Within r2SCAN meta-GGA, ordered BaSe₀.₂₅Te₀.₇₅ in Pmmm (at 3 GPa) is found to have a maximum first-shell bond length around barium of 3.479 Å and a relative change in volume ΔV/V_0 of -7.519 %.
BaAl2Se2Te2 in Cccm (+2% uniaxial strain along [100]) was studied in r2SCAN meta-GGA, where its maximum first-shell bond length around barium equals 3.571 Å and its strain averaged over the two transverse directions equals -0.504 %.
Within r2SCAN meta-GGA, Ba2CdB2O6 in C2/m (+3% uniaxial strain along [010]) is found to have a maximum first-shell bond length around barium of 2.922 Å and a strain averaged over the two transverse directions of -1.089 %.
Within HSE06 hybrid DFT, BaZnTe₂O₇ in Ama2 (-3% biaxial strain in the (001) plane) is found to have a maximum first-shell bond length around barium of 2.928 Å and a strain along the (001) plane normal of 1.217 %.
BaCaMgTe₃ in Cmcm (-3% biaxial strain in the (100) plane) was studied in r2SCAN meta-GGA, where its maximum first-shell bond length around barium equals 3.574 Å and its strain along the (100) plane normal equals 1.942 %.
Within r2SCAN meta-GGA, BaCu₃O₄ in Cmmm (+2% biaxial strain in the (010) plane) is found to have a maximum first-shell bond length around barium of 2.847 Å and a strain along the (010) plane normal of -0.970 %.
Within r2SCAN meta-GGA, Ba5P4 in Cmce is found to have a maximum first-shell bond length around barium of 4.021 Å.
Within HSE06 hybrid DFT, barium zincate in Cmcm is found to have a maximum first-shell bond length around barium of 2.777 Å.
BaCF in C2/m (+2.4% biaxial strain in the (001) plane) was studied in r2SCAN meta-GGA, where its maximum first-shell bond length around barium equals 3.022 Å and its strain along the (001) plane normal equals -2.241 %.
Within HSE06 hybrid DFT, Ba₂SnPbO₆ in C2/m (+2% uniaxial strain along [100]) is found to have a maximum first-shell bond length around barium of 3.236 Å and a strain averaged over the two transverse directions of -0.498 %.
Within HSE06 hybrid DFT, BaCuBSe₃ in C2/m (at 6 GPa) is found to have a maximum first-shell bond length around barium of 4.127 Å and a relative change in volume ΔV/V_0 of -15.26 %.
Within r2SCAN meta-GGA, Tl2BaSn2Te4 in C2/m (+1.5% uniaxial strain along [010]) is found to have a maximum first-shell bond length around barium of 3.503 Å and a strain averaged over the two transverse directions of -0.419 %.
BaSiP₂O₈ in C2/m (-1% uniaxial strain along [010]) was studied in r2SCAN meta-GGA, where its maximum first-shell bond length around barium equals 2.959 Å and its strain averaged over the two transverse directions equals 0.402 %.